{"compound": "HfTiAu₂", "space_group": "C2/m, no. 12", "system": "[100] axis strained uniaxially by +3.6%", "method": "DFT (PBEsol)", "volume per atom [Å3/atom]": 17.7}
{"compound": "Cs₃RbIr₂Cl₂Br₁₀", "space_group": "Pmm2, no. 25", "system": "P = 8 GPa", "method": "DFT (r2SCAN)", "total magnetic moment per atom [μB per atom]": 0.11}
{"compound": "Cr₂Cu₄Al₅In₃", "space_group": "C2, no. 5", "method": "DFT (r2SCAN)", "total magnetic moment per atom [μB per atom]": 0.48}
{"compound": "L12 Pt₃Ag", "space_group": "Pm3̄m, no. 221", "system": "[111] axis strained uniaxially by +0.75%", "method": "WC", "mean Fermi speed [10⁵ m/s]": 4.169}